First-principles data

Crystal; System; Method; Remark; Bader charge of the reacting W atom at the transition state [e]; Bader charge of the reacting C atom at the transition state [e]; Bader charge of the reacting H atom at the transition state [e]
pristine W(110); "reaction MoCp2H2 → C10H11Mo* + H* (by C-H scission; MoCp2H2 = bis(cyclopentadienyl)dihydridomolybdenum) at a full inhibitor layer of acetylacetone (enol) (bound by Hacac → C5H7O2* + ½ H2; 2.7 per nm²), 1.48 nm² surface unit cell"; r²SCAN+rVV10; the inhibitors move aside, over an unknown barrier; 0.32; -0.28; -0.14